First-principles data

When MgCu₂HfTe₄ (I-42m) is calculated with HSE06 hybrid DFT (remark: doubtful), the hole mass (harmonic mean over directions) is 0.892 m_e. We ran rVV10 on HgGaI₄ (P-1) and found that its hole mass (harmonic mean over directions) is 2.111 m_e, its shear modulus (Hill average) is 6.67 GPa, its Young's modulus (Hill average) is 17.30 GPa and its Poisson's ratio (Hill average) is 0.297. We ran mBJ on YScAl₂N₄ (R3m) and found that its hole mass (harmonic mean over directions) is 0.504 m_e. We ran WC on Sr4MgS5 (I4/mmm) and found that its hole mass (harmonic mean over directions) is 0.554 m_e.